Calculated properties

Zr2RuPdSb2 (I-42d) by HSE06 + SOC → Seebeck coefficient S (undoped, DOS scattering, 600 K) -114 μV K⁻¹, Seebeck coefficient S (undoped, DOS scattering, 900 K) -241 μV K⁻¹
Ag2MgSiSe3S (Cm) by r2SCAN + SOC → Seebeck coefficient S (undoped, DOS scattering, 900 K) -738 μV K⁻¹
half-Heusler LuNiBi by HSE06 + SOC → Seebeck coefficient S (undoped, DOS scattering, 300 K) 173 μV K⁻¹, Seebeck coefficient S (undoped, DOS scattering, 600 K) 118 μV K⁻¹, Seebeck coefficient S (undoped, DOS scattering, 900 K) 94 μV K⁻¹
Y4MgSe7 (Cm) by r2SCAN + SOC (remark: The undoped crystal's own electrons and holes change the coefficient by 10 μV/K or more up to 10¹⁸ per cm³ at 900 K, and the second set's often at heavier doping and lower temperature too. Those values hang on the gap, and on giving electrons and holes the same relaxation time. r2SCAN usually makes a gap too narrow. HSE06 gives these bands a gap of 1.31 eV) → Seebeck coefficient S (undoped, DOS scattering, 600 K) -39 μV K⁻¹, Seebeck coefficient S (undoped, DOS scattering, 900 K) -110 μV K⁻¹